Simulation summary

Task: estimate the DFT-r2SCAN result for Nb2 O15 P4 [P-1].
Answer: energy of formation -2.5 eV/atom

Task: estimate the r²SCAN+rVV10 result for CsTl3Br8 [P-3m1].
Answer: electrons per atom (filled shells, Cs 5p) 6.0, band centre from the valence band top (filled shells, Cs 5p) -6.41 eV, electrons per atom (filled shells, Tl 6s) 1.4, band centre from the valence band top (filled shells, Tl 6s) -4.50 eV, electrons per atom (filled shells, Tl 6p) 1.2 and electrons per atom (filled shells, Br 4p) 5.4

Task: estimate the DFT-r2SCAN result for Ni1 Ru1 Sc1 Zn1 [F-43m].
Answer: reflectance (450 nm) 48 %, reflectance (550 nm) 49 %, reflectance (633 nm) 56 % and reflectance (650 nm) 56 %

Task: estimate the DFT-r2SCAN result for Ca1 Pd2 Zn9 [I4_1/amd].
Answer: states at the Fermi level 0.44 per eV per atom